Calculated properties

Experiment gives SnB4O7 (Pmn21) a density of 4.44 g/cm³ (β, calculated from X-ray cell). Calculations on beta-SnB4O7 with r2SCAN meta-GGA yield a density of 4.44 g/cm³, an energy above competing phases of -1 meV/atom and a cohesive energy of 6.36 eV/atom.
Calculations on RhPS (P2_13, #198) with r2SCAN meta-GGA yield a bulk modulus of 173 GPa.
With r2SCAN meta-GGA, we obtain for KB6 (Pm-3m, #221) a net moment of 0.00 μB per atom.
Calculations on Al5GaFe6 (Cmmm, #65) (transition: Néel) with r2SCAN meta-GGA yield an energy of disordered spins above the order of 209 meV per spin, a share of their size that disordered spins keep of 97 % and a change of pressure as the spins disorder of 0.8 GPa.
With r2SCAN meta-GGA, we obtain for Sb2AsSe2 (C2/m, #12) an energy of formation of -0.19 eV per atom.
Calculations on Ir2MoTi3 (11-20) (P-3m1, #164) with r2SCAN meta-GGA yield a work function of 4.59 eV.
With r2SCAN meta-GGA, we obtain for AgPS (Pnma, #62) a net moment of 0.00 μB per atom.
Calculations on MnPt5As (P4/mmm) with r2SCAN meta-GGA yield a volume of 15.8 Å³ per atom.
With r2SCAN+rVV10, calibrated, we obtain for FeSb3C8N8H20F24 (P1) (element: Fe) an isomer shift of ⁵⁷Fe of -0.45 mm/s.
With rev-vdW-DF2, we obtain for DySbTe3 (R3m, #160) an energy of formation of -0.74 eV per atom.
Calculations on Rh2NiTb2 (130) (Cmce, #64) (no spin) with r2SCAN meta-GGA yield a surface energy of 1.54 J/m².
Calculations on Sn3PtBa (I4mm, #107) with r2SCAN meta-GGA yield a density of 8.41 g/cm³, an energy above competing phases of -63 meV/atom, a cohesive energy of 4.20 eV/atom and a states at Fermi level of 0.34 per eV per atom.
With r2SCAN+U, we obtain for CoLiPO4 (Cc, #9) a bulk modulus of 65 GPa.
With r2SCAN meta-GGA, we obtain for SnAg3Te3 (0001) (R-3, #148) a surface energy of 0.25 J/m².
With r2SCAN+rVV10, we obtain for Hg3VO2F6 (R-3m) an energy of formation of -1.95 eV per atom.
Calculations on interstitial O in Zr2Ta2C3 (C2/m) with r2SCAN meta-GGA yield a binding energy of one added O atom of 3.45 eV, a volume that one added O atom takes up of 0.3 Å³ and a change of the cell's net moment with one O atom added of 0.00 μB.
With r2SCAN meta-GGA, we obtain for Cu3Pd2Ca (20-21) (P6/mmm, #191) a work function of 3.77 eV.
With r2SCAN+rVV10, we obtain for a neutral Se vacancy (VSe) in MoW3Se8 (P-6m2, #187) (Se-rich) a defect formation energy of 3.05 eV.
With r2SCAN+rVV10, we obtain for ZnAgTb2 (P4/mmm, #123) a volume of 22.7 Å³ per atom.
With r2SCAN meta-GGA, we obtain for the (20-1) surface of Ho2O3 (C2/m) (remark: 4f levels left out) a semilocal electron affinity of 2.00 eV and a semilocal ionisation energy of 6.64 eV.
With r2SCAN meta-GGA, we obtain for InNi2Nd (Pmma, #51) (remark: 4f moments left out) a net moment of 0.00 μB per atom.
Calculations on Mg2SrN2 (P-3m1, #164) with the Wannier-Mott model (on r2SCAN's masses and permittivity) (remark: by the Wannier-Mott model) yield a computed binding energy of the exciton that the optical gap counts of 0.08 eV.
Calculations on WTiB2 (Amm2, #38) with r2SCAN meta-GGA yield an elongation of the equilibrium shape of 1.03, a flatness of the equilibrium shape of 1.07, a share of the equilibrium shape on its main form of face of 50 %, a mean surface energy of the equilibrium shape of 3.537 J/m², a formation energy of a 5 nm particle of -0.538 eV per atom and a sphericity of the equilibrium shape of 0.94.
With r2SCAN meta-GGA, we obtain for Hf4N3 (R-3m, #166) an energy of formation of -1.69 eV per atom.